First-principles data

crystal	system	functional	remark	ΔE_mix vs. isostructural 2D NbSSe and 2D NbTeSe [meV/atom]
Nb4TeS3Se4	nanosheet	SevenNet-l3i5 (machine-learned potential)	doubtful: the cell and its end members may not have kept one structure	-13.10